First-principles data

rev-vdW-DF2 gives As4S3Te3 (#8) a crystal density of 5.259 g/cm3, a nearest-neighbor distance averaged over all atoms of 2.577 angstrom, a lattice parameter a of 18.86 angstrom, a lattice parameter b of 3.861 angstrom, a cell length c of 6.819 angstrom and a β angle of the conventional unit cell of 97.91 °.
r²SCAN+rVV10 predicts that C3PbSi6 (#160) has a crystal density of 4.603 g/cm3, a nearest-neighbor distance averaged over all atoms of 2.036 angstrom, a lattice parameter a of 3.156 angstrom, a cell length c of 51.67 angstrom and a Pb-site bond distance averaged over the first neighbor shell of 2.579 angstrom.
rev-vdW-DF2 predicts that MnTe3 (#11) has a crystal density of 7.007 g/cm3, a nearest-neighbor distance averaged over all atoms of 2.717 angstrom, a lattice parameter a of 6.273 angstrom, a lattice parameter b of 3.622 angstrom, a cell length c of 9.649 angstrom and a β angle of the conventional unit cell of 108.9 °.
r²SCAN predicts that Nb6MoMn (Cmmm) has a crystal density of 8.790 g/cm3 and a nearest-neighbor distance averaged over all atoms of 2.752 angstrom.